MS2 predicts that Zn6Se5S (P31m, No. 157) (remark: doubtful: it includes the strain energy of another functional's geometry) has an excess enthalpy over a mechanical mixture of P63mc ZnS and P63mc ZnSe of 4.027 meV atom⁻¹.